Calculated properties

tetragonal W2N (P4_2/mnm, No. 136), lattice parameters set to Ti2N values by AM05 → density of states within about 0.2 eV of the Fermi level 0.575 states/eV per atom